DFT results

Within r²SCAN on HSE06 geometries, a substitutional cobalt impurity at the titanium site in rutile titanium(IV) oxide in #136 (charge +2, spin 3/2, about Cs symmetry, nucleus: Co with 6 O at 1.81 to 1.91 Å, part of the defect, 1.83 Å from the atom with the most spin) (remark: not checked against measurements; a lower, rearranged state exists) is found to have a quadrupole coupling eQVzz/h of ⁵⁹Co of 94.2 MHz.
Within PBEsol on HSE06 geometries, Co on Hf's site in HfSiO4 in I41/amd (charge -1, spin 2, about C2v symmetry, nucleus: Co with 6 O at 2.03 to 2.12 Å, part of the defect and with the most spin) (remark: not checked against measurements) is found to have a quadrupole coupling eQVzz/h of ⁵⁹Co of 183 MHz.
A substitutional cobalt impurity at the aluminum site in alpha-aluminum(III) oxide in #167 (charge -2, spin 1, about C3 symmetry, nucleus: Co with 6 O at 2.04 to 2.18 Å, part of the defect and with the most spin) was studied in PBEsol on HSE06 geometries (remark: not checked against measurements), where its quadrupole coupling eQVzz/h of ⁵⁹Co equals 2.71 MHz.
Co on Hf's site in HfZrO4 in Pc (polar orthorhombic phase, Hf and Zr in alternate (001) planes, charge -1, spin 2, about C1 symmetry, nucleus: Co with 6 O at 1.86 to 2.22 Å, part of the defect and with the most spin) was studied in DD-PBE0 on HSE06 geometries (remark: not checked against measurements), where its quadrupole coupling eQVzz/h of ⁵⁹Co equals 180 MHz.
Co on Ti's site in tetragonal SrTiO3 in I4/mcm (charge 0, spin 1/2, about C1 symmetry, nucleus: Co with 6 O at 1.82 to 1.95 Å, part of the defect and with the most spin) was studied in PBEsol on HSE06 geometries (remark: not checked against measurements; some of the distortion may be the host's own), where its quadrupole coupling eQVzz/h of ⁵⁹Co equals -127 MHz.
Within DD-PBE0 on HSE06 geometries, a substitutional cobalt impurity at the silicon site in 3C-carborundum in #216 (3C polytype, charge -2, spin 3/2, about Td symmetry, nucleus: Co with 4 C at 2.02 Å, part of the defect and with the most spin) (remark: not checked against measurements) is found to have a quadrupole coupling eQVzz/h of ⁵⁹Co of 0.00 MHz.